* C on Ga's site with added H near the interface of Al2O3 on GaN(0001), Al2O3/GaN interface 1, gallium-polar (0001) orientation of the GaN, 5.9 Å into the GaN: TASK (remark: one site in one model; the passivant doesn't stay bonded at the defect; the same calculation in HSE06 missed its lab check) transition level above valence band of GaN (+2/0) 1.80 eV
* S_N at a two-Si-backed N dangling-bond site near the interface of Si3N4 with the polar faces of GaN, Si3N4/GaN interface #1 (Ga-polar, (0001)), 2.7 Å on the amorphous Si3N4 side: HSE06 (remark: one site in one model; this method missed its lab check) transition level above valence band of GaN (+2/0) 1.08 eV
* O vacancy close to the GaN(1-100)/SiO2 interface, 5.4 Å from interface 1 in a-SiO2, coordinated by 2 Si: HISS (remark: one site in one model; the same calculation in HSE06 missed its lab check) transition level above valence band of GaN (+2/0) 1.29 eV